Compound, Symmetry, expt., Method, Static k value
beta-Si3N4, "P63/m, No. 176", "static permittivity 7.9 (β, ceramic, 298 K)", DFT-PBEsol, 8.3